Calculated properties

interstitial Rh in amorphous Ga2O3 (charge q = +2, average of all cells) was studied in DFT-r2SCAN (remark: a learned potential made the glass), where its Bader charge of Rh (at the transition state of migration) equals 0.97 e, its net spin moment (at the transition state of migration) equals 1 μB, its distance from Rh to its nearest atom (at the transition state of migration) equals 1.92 Å and its strain energy of the glass (at the transition state of migration) equals 4.36 eV.
Ru on Si's site in 4H-SiC [P63mc] (on the hexagonal site of Si, net spin 0 μB at charge 0 and 1 μB at charge -1) was studied in DD-r2SCAN, where its transition level above valence band (0/-1) equals 2.85 eV and its transition level below conduction band (0/-1) equals 0.65 eV.
A Zn atom (bonded to 5 O; to 4 O without the defect; 3.70 Å from the defect) at an O vacancy holding one H (charge -1; as H on metal; the missing O was bonded to 3 In and 1 Ga; nearest metals Ga at 1.6 Å, In at 1.8 Å, In at 2.3 Å, In at 2.7 Å and In at 3.4 Å) in amorphous In-Ga-Zn-O (In:Ga:Zn = 3:1:1) was studied in DFT-r2SCAN (remark: not checked against measurements; a learned potential made the glass; metals trap two of the electrons, and in HSE06 such forms are almost never as stable as charge +1; without the cell's charged background, about 0.2 eV higher per unit of positive charge; with the core hole its sign may differ), where its initial-state Zn 1s binding-energy shift (relative to its element's mean in the defect-free film) equals -0.39 eV and its initial-state Zn 1s binding-energy shift (relative to the same atom without the defect) equals -0.27 eV.
The band of the antisymmetric deformation of SiH3 bonded to Ge (mixed with the antisymmetric deformation of SiH3 bonded to Si; 2 modes per cell) at the reacting site after the step Si2H6(g) → SiH3* + SiH3* (at two bonded surface atoms (bare Si and bare Ge)) on otherwise H-covered Si(110) (1.3 nm² cell) was studied in r2SCAN+rVV10 (remark: the product may have lower forms), where its harmonic wavenumber (intensity-weighted mean) equals 948 cm-1 and its harmonic wavenumber with D in place of H equals 678 cm-1.
Zn2SnO4 (P4122) with W on 6.25% of the Zn sites (1.5×10²¹ cm⁻³) (periodic array of neutral dopants, site beside 6 O, at the undoped r2SCAN lattice, site symmetry 2, no spin-orbit coupling) was studied in LAK on r2SCAN geometries (remark: not checked against measurements; one dopant per cell can't show mixed charge states), where its number of free electrons per dopant equals 1.
Within B3LYP-D4/C-PCM with no outer waters, aqueous [Cd(C2HO4)(H2O)5]⁺ (octahedral, singlet, ligand bound by 1 carboxyl O, protonated at carboxyl O; ligand, in any protonation state: oxalate) is found to have a highest harmonic wavenumber of 3825 cm-1.
Within ωB97M-V/SMD//B3LYP-D4, the INT2 structure on the aqueous-phase pathway for Sn–O scission of Sn(OH)3-OSn(OH)3 (a molecular model of SnO2) by the HF2⁻ anion (6 further explicit waters, etchant at 1 mol/L, a path on which the metal first binds the new group; at this point: with the bond whole and a new group other than water on the metal) is found to have a Sn-O Wiberg bond order (bond to the leaving group) of 0.39, an intrinsic atomic orbital charge on the central Sn of 2.01 e and an intrinsic atomic orbital charge on the leaving O of -0.87 e.
Within r2SCAN on HSE06 geometries, a substitutional osmium impurity at the germanium site in rutile germanium dioxide (charge 0, spin 1, about D2h symmetry, nucleus: O with 2 Ge at 1.88 Å and 1 Os at 1.95 Å, 1.95 Å from the atom with the most spin, mean of 2 alike) is found to have a quadrupole coupling eQVzz/h of ¹⁷O of 7.06 MHz and a net spin on the atom (in its Voronoi cell) of 0.102 electrons.
An interstitial sodium atom in tantalum carbide [Fm-3m] was studied in DFT-r2SCAN (remark: not checked against measurements), where its solution energy (against bulk Na) equals 10.95 eV.
The complex formed by a substitutional zirconium impurity at the gallium site and an oxygen-site vacancy in monoclinic gallium oxide (on an Ga site with 6 O neighbours (mean 2.00 Å) and an O site with 4 Ga neighbours (mean 2.01 Å), total moment 1 μB at q = +2 and 0 μB at q = +1, metastable geometry at q = +2 and +1) was studied in HISS (remark: one charge is never the lowest (negative U); the pair isn't bound at some charges; the host also self-traps holes; such values missed their lab check), where its vertical emission energy if radiative (hole capture at charge +1) equals 1.68 eV and its vertical photoionization energy (hole release from charge +2) equals 4.37 eV.
A Ga atom (bonded to 5 O; 3.82 Å from the defect) at an O vacancy holding one H (charge -1; as H on metal; the missing O was bonded to 1 In and 2 Ga; nearest metals Ga at 1.6 Å, Ga at 1.6 Å, In at 2.3 Å, In at 3.4 Å and Ga at 3.6 Å) in a-InGaO (In:Ga = 1:1) was studied in LAK on r2SCAN geometries (remark: such values missed their lab check; a learned potential made the glass; metals trap two of the electrons, and in HSE06 such forms are almost never as stable as charge +1), where its quadrupole coupling C_Q of ⁷¹Ga equals 14.0 MHz.
Within ωB97M-V/C-PCM//B3LYP-D4, hydrolytic cleavage of the hafnium–oxygen bond of the HfO2 model compound Hf(OH)3-OHf(OH)3 by H2O in an aqueous medium (hydrolyzed in pure water, 2 more waters included explicitly) (remark: this method missed its lab check; includes the metal's uptake of water; the metal may hold too few waters; forms with a further bridge, which can be much lower, were left out) is found to have a Gibbs energy of the reactant complex relative to the separated reactants (25 °C) of -123.6 kJ/mol, a Gibbs energy of the transition state relative to the separated reactants (Hf-O breaks, 25 °C) of -50.4 kJ/mol and a Gibbs energy of the product complex relative to the separated reactants (25 °C) of -54.2 kJ/mol.
The complex formed by a substitutional lanthanum impurity at the hafnium site and a substitutional tin impurity at the hafnium site in monoclinic hafnium oxide [P21/c] (most favourable atomic arrangement for each defect charge) was studied in DFT-HSE06 (remark: the pair may not be bound; its two charges lie on unlike sites or axes; not checked against measurements), where its transition level above valence band (-1/-3) equals 4.71 eV, its pressure coefficient of the transition level's height above the valence band (-1/-3) equals 53 meV/GPa and its pressure coefficient of the transition level's depth below the conduction band (-1/-3) equals -53 meV/GPa.
Within HISS, interstitial O near the interface of amorphous Al2O3 on amorphous InGaZnO4 (4.4 Å into the amorphous InGaZnO4 from interface 1, bonded to 2 O at charge +2, bonded to 2 Ga + 1 Zn at charge -2) (remark: one site in one model; shallow levels aren't counted; includes a wider rearrangement of the stack; the defect moves or rebonds away from this site; its depth differs with its charge) is found to have a stable charge with the Fermi level at the VBM of amorphous InGaZnO4 of 2 e and a stable charge with the Fermi level at the CBM of amorphous InGaZnO4 of -2 e.
Within r2SCAN+rVV10, an individual Pt adatom at the Au(111) B-step with triangular microfacets (remark: the adatom is metastable, as it's lower once it enters or rearranges the surface) is found to have an energy at the step's foot relative to the terrace of -1.090 eV.
the aqueous cleavage of the Si-N bond of Si(NH2)F2-NHSiH3 (a cluster model of silicon nitride) by H2F3⁻ (3 further explicit waters, etchant at 1 mol/L, associative path) was studied in ωB97M-V/SMD//B3LYP-D4 (remark: this method missed its lab check), where its Gibbs energy of the third intermediate relative to the separated reactants (adduct, 25 °C) equals -37.5 kJ/mol, its Gibbs energy of the fourth transition state relative to the separated reactants (3 H transfers, 25 °C) equals -17.4 kJ/mol, its Gibbs energy of the fourth intermediate relative to the separated reactants (adduct, 25 °C) equals -78.3 kJ/mol, its Gibbs energy of the fifth transition state relative to the separated reactants (Si-N breaks, 25 °C) equals -53.9 kJ/mol and its Gibbs energy of the product complex relative to the separated reactants (25 °C) equals -102.8 kJ/mol.
Within DFT-r2SCAN, the polar Pca2₁ phase of HfO2 with 6.25 cat.% Lu and compensating vacancies on 1.56% of O sites (polar-phase (111) in-plane lattice, ε∥ = -2%, this phase in its lowest-energy epitaxial orientation, single quasirandom Hf30Lu2O63 supercell) (remark: not checked against measurements) is found to have a shortest edge of the pseudocubic cell of 5.017 Å, a middle edge of the pseudocubic cell of 5.050 Å and a longest edge of the pseudocubic cell of 5.205 Å.
Within optB88-vdW//rev-vdW-DF2, CHC(C)O_ads on iridium (100) (remark: the same calculation in rev-vdW-DF2 missed its lab check) is found to have a formation energy (against CH4(g), H2O(g) and H2(g)) of 3.55 eV.
Within HSE06 ΔSCF on r2SCAN geometries, the complex formed by a substitutional gallium impurity at the aluminum site and a substitutional zinc impurity at the aluminum site in aluminum nitride (charge -1, atom: N with 2 Al at 1.84 Å, 1 Ga at 1.91 Å and 1 Zn at 2.01 Å, 1.9 Å from the defect) (remark: such values missed their lab check) is found to have a core-level N 1s binding-energy shift (relative to the perfect crystal) of -0.95 eV.
Within binary-encounter-Bethe (BEB) theory on G0W0 levels//ωB97X-D3(BJ), gaseous GeH3Et (name: ethylgermane) (remark: this method missed its lab check) is found to have a peak total electron-impact ionization cross section of 10.9 Å².
Within DFT-r2SCAN, an isolated 1.07 nm thick (001) slab of titanium disilicide [Fddd] (a < b < c setting, 5 atomic planes, ordered Cl adatoms on the top face, coverage 5.1 nm⁻²) is found to have a density of states at the Fermi level (per atom of the conductor) of 0.298 states/(eV atom).
Within HSE06 ΔSCF on r2SCAN+rVV10 geometries, an O atom (in O3Ru; bonded to Ru, and to P and In of the surface) of reacted RuO4 (split into O3Ru (on In and P) and O (on In and P)) on bare InP(110) (coverage 0.68 per nm²) (remark: not checked against measurements; other products may be lower) is found to have a core-level O 1s binding-energy shift (relative to O bonded to Ru in gaseous RuO4) of -2.92 eV.
A substitutional palladium impurity at the titanium site in rutile titanium dioxide (μ_tot(q = +1) = 1 μB, μ_tot(q = 0) = 0 μB) was studied in DD-r2SCAN (remark: the same atoms are lower as another defect; depends on the cell's size; the host itself traps this carrier about as well), where its transition level above valence band (+1/0) equals 0.41 eV and its transition level below conduction band (+1/0) equals 3.07 eV.
adsorbed Rh(C2H4)2(acac) on the rhodium (100) surface (acac: acetylacetonate) was studied in detailed balance with unit sticking on r2SCAN+rVV10//rev-vdW-DF2 (remark: the same calculation in rev-vdW-DF2 missed its lab check on binding energies), where its log10 of the desorption rate constant in s⁻¹ (200 °C) equals -20.3, its log10 of the desorption rate constant in s⁻¹ (300 °C) equals -13.3 and its log10 of the desorption rate constant in s⁻¹ (400 °C) equals -8.4.
Within r2SCAN+rVV10//rev-vdW-DF2, Si2H6 adsorbed on Si-terminated TaSi2(10-12) precovered with 7.9 CH3 per nm² (1.53 nm² cell) (remark: the same calculation in rev-vdW-DF2 missed its lab check on clean surfaces; the surface itself rearranges; an adsorbed state may be short-lived; it may split as it lands; the layer has a lower arrangement that the search missed) is found to have an adsorption energy (negative if bound) of -0.30 eV.
An O atom (bonded to 3 In and 1 Ga; 2.60 Å from the defect) at an O vacancy (charge +2; the missing O was bonded to 4 In; nearest metals In at 2.2 Å, In at 2.4 Å, In at 2.5 Å, In at 2.5 Å and In at 3.0 Å) in amorphous In-Ga-Zn-O (In:Ga:Zn = 3:2:1) was studied in HSE06 on r2SCAN geometries (remark: such values missed their lab check; a learned potential made the glass), where its quadrupole coupling C_Q of ¹⁷O equals 3.64 MHz.
Within LAK on r2SCAN geometries, an In atom (bonded to 4 O; 3.09 Å from the defect) at interstitial H (charge +1; as a hydroxyl; nearest metals In at 2.6 Å, In at 2.7 Å, In at 3.1 Å, In at 3.3 Å and In at 3.4 Å) in amorphous In2O3 (a-In2O3) (remark: such values missed their lab check, which had only other elements; a learned potential made the glass; includes a lasting rearrangement of the glass) is found to have a quadrupole coupling C_Q of ¹¹⁵In of 250 MHz.
gaseous HSO2 (name: hydridodioxosulfur) was studied in binary-encounter-Bethe (BEB) theory on G0W0 levels//ωB97X-D3(BJ) (remark: not checked against measurements), where its electron energy at the peak of the ionization cross section equals 90 eV.
Zn_6 on hydroxylated α-Al2O3(0001) (15.3 bridging OH nm⁻²) (no reaction with the surface) was studied in DFT-PBEsol (remark: the same calculation in r2SCAN+rVV10 missed its lab check; the flat form isn't level), where its energy of the heaped or upright form less the flat-lying form equals -0.30 eV.
Within r2SCAN molecular dynamics, the recoil ejection of AlBr from the surface of (111) surface of aluminum, initially bare, with 3.6 bromine atoms added per square nanometer (single trajectory, recoil energy 2.862 eV, whole AlBr group kicked along the outward surface normal, 6 Al–Al bonds to the surface, group's Al atom 2.35 Å below the topmost atom, 0.83 nm² cell, 0 K) is found to have a rise of the AlBr (at 23.44 fs) of 0.53 Å, a rise of the AlBr (at 46.82 fs) of 1.03 Å, a rise of the AlBr (at 74.09 fs) of 1.54 Å, a rise of the AlBr (at 105.25 fs) of 2.01 Å, a rise of the AlBr (at 152 fs) of 2.50 Å and a rise of the AlBr (at 222.13 fs) of 3.02 Å.
interstitial H near the interface of Al2O3 on As-terminated GaAs(001) (2.4 Å into the GaAs from interface 2, the lower As-terminated (001) face of GaAs against Al2O3, bonded to 1 As at charge +1, bonded to 1 Ga at charge -1) was studied in DFT-r2SCAN (remark: one site in one model; its depth differs with its charge; the same calculation in HSE06 missed its lab check), where its transition level above valence band of GaAs (+1/-1) equals 0.84 eV.
the gas-phase ligand exchange GeH4 + TiCl4 → GeH3Cl + TiHCl3 was studied in ωB97X-D3(BJ), where its Ge-H distance (reacting bond in the first reactant) equals 1.53 Å, its Ge-H Mayer bond order (reacting bond in the first reactant) equals 0.96, its Hirshfeld charge on the Ge in the first reactant equals 0.24 e, its Ti-Cl distance (reacting bond in the second reactant) equals 2.16 Å, its Ti-Cl Mayer bond order (reacting bond in the second reactant) equals 1.20 and its Hirshfeld charge on the Ti in the second reactant equals 0.42 e.